First-principles data

(-111) face of bare monoclinic ZrO2, ordered monolayer of the carboxylic acid C12H24O2 (R-COOH → RCOO* + H*, R = undecyl, H* on a surface anion), coverage 4.51 molecules nm⁻², 2 per surface cell by rev-vdW-DF2 (remark: this kind of calculation missed its lab check; such tilts were far too large) -> avg. tail tilt vs. surface normal 42 deg
hydroxylated wurtzite ZnO(0001), with 5.6 bridging OH per nm², ordered monolayer of the silanetriol C10H7F17O3Si (O-H* + R-Si(OH)3 → O-Si(OH)2R* + H2O, R = 1H,1H,2H,2H-perfluorodecyl), coverage 2.22 molecules nm⁻², 2 per surface cell by rev-vdW-DF2 (remark: this kind of calculation missed its lab check; the polar slab has an unscreened field; such tilts were far too large; the silanes aren't cross-linked; protons moved, so the layer isn't quite the equation's product; includes a rearrangement of the surface) -> avg. tail tilt vs. surface normal 56 deg
bare Ni(111) substrate, ordered monolayer of the thiol C8H18S (R-SH → RS* + ½ H2, R = octyl), coverage 5.5 molecules nm⁻², 2 per surface cell by rev-vdW-DF2 (remark: this kind of calculation missed its lab check; such tilts were far too large) -> avg. tail tilt vs. surface normal 21.5 deg
bare CoSi2(111), ending in a Si-Co-Si trilayer, ordered monolayer of the amine C18H39N (R-NH2 → RNH2*, R = octadecyl), coverage 4.1 molecules nm⁻², 2 per surface cell by rev-vdW-DF2 (remark: this kind of calculation missed its lab check; such tilts were far too large; not every molecule is bonded to the surface) -> avg. tail tilt vs. surface normal 44.5 deg
bare AlN(10-10), ordered monolayer of the carboxylic acid C5H10O2 (R-COOH → RCOO* + H*, R = butyl, H* on a surface anion), 2.59 molecules per nm², 2 per cell by rev-vdW-DF2 (remark: this kind of calculation missed its lab check; such tilts were far too large) -> avg. tail tilt vs. surface normal 82.5 deg
bare RuAl(110), ordered monolayer of the thiol C11H22S (R-SH → RS* + ½ H2, R = undec-10-enyl), 5.32 molecules per nm², 2 per cell by rev-vdW-DF2 (remark: this kind of calculation missed its lab check; r2SCAN+rVV10's magnetism here may be an artefact; such tilts were far too large) -> avg. tail tilt vs. surface normal 25 deg
bare tetragonal SrTiO3(001), TiO2-ended, ordered monolayer of the amine C18H39N (R-NH2 → RNH2*, R = octadecyl), coverage 4.95 molecules nm⁻², 3 per surface cell by rev-vdW-DF2 (remark: this kind of calculation missed its lab check; such tilts were far too large) -> avg. tail tilt vs. surface normal 31.7 deg
bare Ta(110) substrate, ordered monolayer of the carboxylic acid C12H25NO2 (R-COOH → RCOO* + ½ H2, R = 11-aminoundecyl), coverage 3.72 molecules nm⁻², 2 per surface cell by rev-vdW-DF2 (remark: this kind of calculation missed its lab check; such tilts were far too large; a carboxylate has bent over, and binds through its carbon too) -> avg. tail tilt vs. surface normal 50 deg